Compound	Symmetry	System	Theory	Displacement of Ta from the lattice site [Å]
diamond cubic silicon	Fd-3m, #227	substitutional Ta atom, q = -1, 2 unpaired spins	r2SCAN	0.01